Simulation summary

VAu4 (C2/m), -1.6% isotropic strain within the (001) plane
functional: DFT-r2SCAN
net magnetization: 0.00 μ_B/atom
experiment: unstrained VAu4 (phase not stated): saturation moment per atom = 0.166 μB (4.2 K, at 44 kOe, ordered by annealing under compression)

MnAl (Pm-3m)
functional: rSCAN
net magnetization: 1.58 μ_B/atom

BaEuAg2Cu2Ge4 (C222), +1% [001] uniaxial strain
functional: DFT-HSE06
net magnetization: 0.70 μ_B/atom

MnFe2CoNi (P4mm)
functional: DFT-r2SCAN
net magnetization: 2.06 μ_B/atom

CdFeC2O6 (R-3), spins alternating (10-10) planes
functional: PBE0
net magnetization: 0.00 μ_B/atom

Cs2NiF4 (I4/mmm)
functional: DFT-PBEsol
net magnetization: 0.00 μ_B/atom

Ti3Au5 (P4/mmm), applied [001]–[100] shear of +1.5%
functional: DFT-r2SCAN
net magnetization: 0.30 μ_B/atom

Fe5PtPdNi (Amm2)
functional: DFT-r2SCAN
net magnetization: 2.00 μ_B/atom

Pb4Fe3O8I (P4/mmm), at p = 3 GPa
functional: DFT-HSE06
net magnetization: 0.94 μ_B/atom

CrHfF6 (I4/mmm), spins alternating (001) planes
functional: PBEsol+U
net magnetization: 0.00 μ_B/atom

CrSn2O6 (P4_2/mnm), -0.8% [110] uniaxial strain
functional: DFT-PBEsol
net magnetization: 0.22 μ_B/atom

CoAgCuAl (Pmmm), lattice fixed to that of PtAgCuAl
functional: DFT-r2SCAN
net magnetization: 0.43 μ_B/atom

Mn2Ru5RhGa4 (Cm), +3% isotropic strain within the (010) plane
functional: DFT-HSE06
remark: not the ground state
net magnetization: 0.50 μ_B/atom

NpCuSbO (P4/nmm), +1.8% shear strain between [110] and [001]
functional: DFT-HSE06
net magnetization: 0.81 μ_B/atom

TaNi7 (Fm-3m), -1.5% [110] uniaxial strain
functional: r2SCAN-L
remark: doubtful
net magnetization: 0.23 μ_B/atom

CrCo2 (Cm), at p = 12 GPa
functional: DFT-r2SCAN
remark: doubtful
net magnetization: 0.55 μ_B/atom

CoPtPdNi5 (P4/mmm), +0.5% [110] uniaxial strain
functional: DFT-r2SCAN
net magnetization: 0.76 μ_B/atom

MnCr6Al6 (Immm), lattice fixed to that of MnCr6Ga6
functional: SCAN
remark: doubtful
net magnetization: 0.30 μ_B/atom

Ti3NbO8 (Cmmm)
functional: MGGAC
net magnetization: 0.08 μ_B/atom

HfMnCoPt (Pmmm)
functional: DFT-PBEsol
net magnetization: 0.94 μ_B/atom

alpha-MnMoO4-type chromium vanadate, at p = 1.5 GPa
functional: DFT-HSE06
net magnetization: 0.50 μ_B/atom

copper molybdate (Cmcm)
functional: optB88-vdW
net magnetization: 0.17 μ_B/atom

C14H22CuN4 (P-1), at p = 1 GPa
functional: PBEsol+SOC
net magnetization: 0.00 μ_B/atom

Sc3FeS6 (R-3)
functional: DFT-PBEsol
net magnetization: 0.10 μ_B/atom

Mn4VFeTi2N2 (I4/mmm)
functional: TASK
remark: doubtful
net magnetization: 1.29 μ_B/atom

weberite-type Gd3NbO7 (C222_1), at p = 15 GPa
functional: DFT-HSE06
net magnetization: 1.91 μ_B/atom

Sn2VS3Te3 (P3m1)
functional: SCAN
net magnetization: 0.15 μ_B/atom

CoRh2Se4 (C2/m)
functional: DFT-HSE06
net magnetization: 0.15 μ_B/atom

Sc2TiBiO6 (R3)
functional: r2SCAN+rVV10
net magnetization: 0.10 μ_B/atom

CoPt7 (Fm-3m), +2% biaxial strain in the (001) plane, other dimensions held
functional: DFT-r2SCAN
remark: doubtful
net magnetization: 0.56 μ_B/atom

TiMnAs (P-62m), FM configuration
functional: DFT (LDA)
net magnetization: 0.11 μ_B/atom

Ba3FeTa2O9 (P-3m1), +3% equibiaxial strain in (0001), other strain components zero
functional: DFT-PBEsol
net magnetization: 0.27 μ_B/atom